DFT results

Pca2_1 Hf₀.₅Zr₀.₅O₂ (101) slab in vacuum (8 cation layers), polar axis c, Hf and Zr in alternate planes, at -3% biaxial strain, bare | one-shot HSE06 on r²SCAN+rVV10 orbitals and geometries (remark: not checked against measurements; it may have no barrier to the lower form; only metastable; the k-mesh can miss a band edge) | ionisation energy (polarization's positive face): 5.11 eV | ionisation energy (polarization's negative face): 7.61 eV | electron affinity (polarization's positive face): 1.29 eV | electron affinity (polarization's negative face): 3.78 eV | calculated band gap (counting any surface states): 3.82 eV
M-phase (P21/c) ZrO₂ (111) film with 6 layers of metal ions and vacuum on both sides, bare, doped with 2 N for O and 1 O vacancy per 49 Å² cell, dopants in the middle layers | one-shot HSE06 on r²SCAN+rVV10 orbitals and geometries (remark: not checked against measurements; the k-mesh can miss a band edge) | ionisation energy (mean of both faces): 7.51 eV | electron affinity (mean of both faces): 2.99 eV | calculated band gap (counting any surface states): 4.53 eV
freestanding (111)-oriented cubic fluorite CeO₂ (Fm-3m) film 5 cation layers thick, with 5 HF taken up on each face per 51 Å² cell | r²SCAN+rVV10 (remark: the same calculation in HSE06 missed its lab check; some molecules are loosely bound and turn easily; sensitive to the arrangement of H; the k-mesh can miss a band edge) | ionisation energy (from the bulk band edge, mean of both faces): 8.04 eV
free-standing (110)-cut membrane of rutile-structured SnO₂ (P42/mnm) comprising 6 cationic layers, 2×1 cell, bare, doped with 1 Ti for Sn per 43 Å² cell, dopants in the outermost cation layer | one-shot HSE06 on r²SCAN+rVV10 orbitals and geometries (remark: not checked against measurements; the k-mesh can miss a band edge) | ionisation energy (face near the dopants): 8.05 eV | ionisation energy (far face): 8.64 eV | electron affinity (face near the dopants): 5.65 eV | electron affinity (far face): 6.25 eV | calculated band gap (counting any surface states): 2.39 eV
a free-standing (111) film of 6 cation layers cut from monoclinic (P21/c) ZrO2, bare, doped with 1 Ti for Zr per 49 Å² cell, dopants in the middle layers | r²SCAN+rVV10 (remark: not checked against measurements; the k-mesh can miss a band edge) | ionisation energy (face with the higher vacuum level): 7.11 eV | ionisation energy (face with the lower vacuum level): 6.91 eV | electron affinity (face with the higher vacuum level): 3.86 eV | electron affinity (face with the lower vacuum level): 3.66 eV | calculated band gap (counting any surface states): 3.26 eV
a free-standing (101) film of 6 cation layers cut from rutile (P42/mnm) GeO2, 2×1 cell, with 2 × (O replaced by NH) on each face per 46 Å² cell | one-shot HSE06 on r²SCAN+rVV10 orbitals and geometries (remark: not checked against measurements; sensitive to the arrangement of H; the k-mesh can miss a band edge) | ionisation energy (mean of both faces): 7.61 eV | electron affinity (mean of both faces): 4.13 eV | calculated band gap (counting any surface states): 3.48 eV
free-standing 8-cation-layer film of hexagonal P-3m1 La₂O₃ with (0001) faces, indexed on a 3.9 × 3.9 × 6.1 Å cell, bare | r²SCAN+rVV10 (remark: not checked against measurements; the k-mesh can miss a band edge) | ionisation energy (mean of both faces): 5.70 eV | electron affinity (mean of both faces): 1.36 eV | calculated band gap (counting any surface states): 4.34 eV
unsupported ZnO(110) film (NaCl structure, Fm-3m, 10 cation layers), 2×2 cell, with 5 H2O taken up on each face per 51 Å² cell | r²SCAN+rVV10 (remark: the same calculation in HSE06 missed its lab check; some molecules are loosely bound and turn easily; sensitive to the arrangement of H; the k-mesh can miss a band edge) | ionisation energy (from the bulk band edge, mean of both faces): 5.29 eV
free-standing (110)-cut membrane of rutile-structured GeO₂ (P42/mnm) comprising 6 cationic layers, 2×1 cell, bare, doped with 2 Sc for Ge and 1 O vacancy per 36 Å² cell, dopants in the second cation layer | r²SCAN+rVV10 (remark: not checked against measurements; the k-mesh can miss a band edge) | ionisation energy (face near the dopants): 6.04 eV | ionisation energy (far face): 8.19 eV | electron affinity (face near the dopants): 5.27 eV | electron affinity (far face): 7.42 eV | calculated band gap (counting any surface states): 0.76 eV
free-standing (110)-cut membrane of rutile-structured SnO₂ (P42/mnm) comprising 4 cationic layers, 2×1 cell, with 2 × (O added as a peroxide) on each face per 43 Å² cell | r²SCAN+rVV10 (remark: not checked against measurements; the k-mesh can miss a band edge) | ionisation energy (mean of both faces): 7.39 eV | electron affinity (mean of both faces): 6.69 eV | calculated band gap (counting any surface states): 0.70 eV
Pca2_1 HfO₂ (100) slab in vacuum (6 cation layers), polar axis c, with 1 × (3 O replaced by 2 N) on each face per 25 Å² cell | one-shot HSE06 on r²SCAN+rVV10 orbitals and geometries (remark: not checked against measurements; the k-mesh can miss a band edge) | ionisation energy (mean of both faces): 7.60 eV | electron affinity (mean of both faces): 3.07 eV
Pca2_1 ZrO₂ (100) slab in vacuum (6 cation layers), polar axis c, 1×2 cell, bare, doped with 1 Ce for Zr per 51 Å² cell, dopants in the middle layers | r²SCAN+rVV10 (remark: not checked against measurements; the doped film is only metastable; the k-mesh can miss a band edge) | ionisation energy (face with the higher vacuum level): 7.58 eV | ionisation energy (face with the lower vacuum level): 7.52 eV | electron affinity (face with the higher vacuum level): 5.50 eV | electron affinity (face with the lower vacuum level): 5.44 eV | calculated band gap (counting any surface states): 2.07 eV